First-principles data

* ScGaAlN3 [Imm2], +2% biaxial strain in the (001) plane, other dimensions held: DFT-LDA ΔE vs. the undeformed cell 13.15 meV/atom, average in-plane stress (tensile positive) 11.33 GPa
* ZnWO₄ (zinc tungstate) [P2/c], +0.75% uniaxial strain along [100]: DFT (PBEsol) ΔE vs. the undeformed cell 0.244 meV/atom, uniaxial tensile stress (negative in compression) 1.146 GPa
* hexagonal tungsten disilicide [P6₂22], -3.6% biaxial strain in the (0001) plane: PET-OMat-S (machine-learned potential) ΔE vs. the undeformed cell 46.24 meV/atom, average in-plane stress (tensile positive) -16.88 GPa
* Ga2AlPAs2 [P3m1], +2.4% uniaxial strain along [0001]: PW91 ΔE vs. the undeformed cell 5.185 meV/atom, uniaxial tensile stress (negative in compression) 3.043 GPa
* Ti₂Si₃C₅ [R3m], +1.6% uniaxial strain along [1-100], other dimensions held: SevenNet-l3i5+D3(BJ) (machine-learned potential) ΔE vs. the undeformed cell 2.523 meV/atom, uniaxial tensile stress (negative in compression) 4.500 GPa
* Nb5N6 [P63/mcm], -0.5% biaxial strain in the (10-10) plane: PET-MAD-S 1.6 (machine-learned potential) ΔE vs. the undeformed cell 0.850 meV/atom, average in-plane stress (tensile positive) -2.535 GPa
* MoSSe, sheet, -0.75% uniaxial strain in its plane, at right angles to a shortest lattice vector: Stillinger-Weber (force field) ΔE vs. the undeformed cell 0.517 meV/atom, 2D uniaxial stress σ (positive in tension) -0.729 N/m
* GaAlP2 [P-4m2], +1.6% uniaxial strain along [100]: DFT (PBE) ΔE vs. the undeformed cell 2.043 meV/atom, uniaxial tensile stress (negative in compression) 1.991 GPa
* FeCoB₂ [Pmn2₁], -0.5% biaxial strain in the (010) plane: SevenNet-0 (machine-learned potential) ΔE vs. the undeformed cell 0.423 meV/atom, average in-plane stress (tensile positive) -1.734 GPa
* W₂MoN₃ [Amm2], +1% biaxial strain in the (001) plane: MACE-MPA-0 (machine-learned potential) ΔE vs. the undeformed cell 5.228 meV/atom, average in-plane stress (tensile positive) 8.326 GPa
* Ga4N2PAs [P3m1], +2.25% uniaxial strain along [0001]: MACE-MPA-0 (machine-learned potential) ΔE vs. the undeformed cell 3.255 meV/atom, uniaxial tensile stress (negative in compression) 2.749 GPa
* HfZrCl₈ [P1̄], -2.4% biaxial strain in the (100) plane: PET-MAD-S 1.6+D3(BJ) (machine-learned potential) ΔE vs. the undeformed cell 2.128 meV/atom, average in-plane stress (tensile positive) -0.549 GPa